{"compound": "monoclinic (P21/c) ZrO2 with Ca on 3.12% of the cation sites and compensating vacancies on 1.56% of the O sites", "system": "clamped to the polar phase's (001) plane at +1% biaxial strain, in its own lowest orientation, one quasi-random Zr31CaO63 cell", "method": "PBEsol", "remark": "not checked against measurements", "shortest pseudocubic lattice parameter [Å]": 5.105, "second-longest pseudocubic lattice parameter [Å]": 5.259, "long-axis lattice parameter of the pseudocubic cell [Å]": 5.312}